{"compound": "monoclinic HfO2", "space_group": "P21/c", "system": "Al on Hf's site next to interstitial H, charge +1, spin 1/2, about C1 symmetry, nucleus: O with 3 Hf at 2.05 to 2.15 Å, 2.61 Å from the atom with the most spin", "method": "r2SCAN on HSE06 geometries", "remark": "a lower, rearranged state exists; in a test radical the isotropic part was over 25% off the all-electron value", "isotropic ¹⁷O hyperfine coupling a [MHz]": -17.4, "axial ¹⁷O hyperfine coupling b (A∥ = a + 2b) [MHz]": -17.3}
{"compound": "argutite (GeO2)", "system": "substitutional N on the O site (NO), charge +2, spin 1/2, about C1 symmetry, nucleus: O with 1 N at 1.41 Å and 3 Ge at 1.98 to 2.18 Å, 1.41 Å from the atom with the most spin", "method": "HSE06 hybrid DFT", "remark": "this charge is never the stable one", "isotropic ¹⁷O hyperfine coupling a [MHz]": -8.01, "axial ¹⁷O hyperfine coupling b (A∥ = a + 2b) [MHz]": -13.3, "quadrupole coupling eQVzz/h of ¹⁷O [MHz]": -13.2, "field-gradient asymmetry η": 0.69, "net spin on the atom (in its Voronoi cell) [electrons]": 0.059, "net s spin on the atom (in its PAW sphere) [electrons]": 0.001}